{"formula": "BaTiO3-based perovskite alloy with 2 La on the Ba sublattice and 2 Sc on the Ti sublattice per 8 formula units", "case": "single SQS, zero stress, space group Cm, pseudocubic a ≤ b ≤ c", "xc": "PBEsol on r2SCAN+rVV10 geometries", "remark": "not checked against measurements", "average lanthanum Born charge along a [e]": 4.19, "bb component of the Born effective charge tensor averaged over La sites [e]": 4.19, "site-averaged BEC of La along c [e]": 4.39, "average barium Born charge along a [e]": 2.83, "bb component of the Born effective charge tensor averaged over Ba sites [e]": 2.83, "site-averaged BEC of Ba along c [e]": 2.80}
{"formula": "perovskite BaTiO3 with 1 La for Ba and 1 Na for Ba in 8 formula units", "case": "lowest arrangement found, stress-free, space group Cm, pseudocubic axes a ≤ b ≤ c", "xc": "PBEsol on r2SCAN+rVV10 geometries", "remark": "not checked against measurements", "average lanthanum Born charge along a [e]": 4.16, "bb component of the Born effective charge tensor averaged over La sites [e]": 4.24, "site-averaged BEC of La along c [e]": 4.24, "average titanium Born charge along a [e]": 6.63, "bb component of the Born effective charge tensor averaged over Ti sites [e]": 6.37, "site-averaged BEC of Ti along c [e]": 6.37}